LAK on r2SCAN geometries predicts that an O atom (bonded to 2 In and 1 Ga; 1.56 Å from the defect) at an O vacancy (charge +2; the missing O was bonded to 1 In, 1 Ga and 1 Zn; nearest metals In at 2.2 Å, Ga at 2.4 Å, Zn at 2.7 Å, Zn at 2.8 Å and In at 3.2 Å) in a-InGaZnO4 (remark: such values missed their lab check; a learned potential made the glass) has a quadrupole coupling C_Q of ¹⁷O of 5.75 MHz.